First-principles data

r2SCAN+rVV10 predicts that Pt2ThO6 in P21/m has a formation energy from the elements of -1.73 eV atom⁻¹. r2SCAN predicts that F3 Y1 in I-4 has a formation energy from the elements of -4.39 eV atom⁻¹. Experimentally, F3 Y1 (Pnma) has a formation enthalpy of -1718.8 kJ/mol, or -4.4535 eV/atom (298 K). r2SCAN gives Ca4PtAu2Pb in P4/mmm a formation energy from the elements of -0.79 eV atom⁻¹. r2SCAN+U gives Co1 O6 Si2 Zn1 in C2/c a formation energy from the elements of -2.47 eV atom⁻¹. r2SCAN gives O1 Pa1 in Fm-3m (spin-unpolarized) a formation energy from the elements of -2.56 eV atom⁻¹. r2SCAN+U predicts that Cr1 O6 P2 in C2 has a formation energy from the elements of -2.30 eV atom⁻¹. r2SCAN predicts that Zr3Ti2Sn3 in P63/mcm has a formation energy from the elements of -0.59 eV atom⁻¹. r2SCAN+U gives Ca1 F5 Na1 V1 in Pmc21 a formation energy from the elements of -3.44 eV atom⁻¹.